AlZnV₄C₂ (space group P-6m2, hexagonal), +1% uniaxial strain along [1-100] by DFT (PBEsol) => calculated band gap 0.00 eV
Pt₄Zr₂HfGe₄ (space group Immm, orthorhombic) by DFT-LDA (remark: doubtful: it includes the strain energy of another functional's geometry) => formation energy -0.81 eV per atom
Al₂Au₂Mg₂Sr (space group R-3m, rhombohedral) by HSE06 hybrid DFT => volume 22.6 Å³ per atom
C6H14S5 (space group C2), at 3 GPa by DFT-LDA => hole mass (harmonic mean over directions) 1.389 m_e